First-principles data

Task: estimate the r2SCAN result for Ba3Lu2O6 [I4/mmm].
Answer: K/μ 2.28, longitudinal wave speed cL 4.61 km/s, shear-wave speed cs 2.43 km/s, mean sound velocity vm 2.71 km/s, Debye temperature (ΘD) 308 K and theoretical minimum κL 0.77 W/(m K)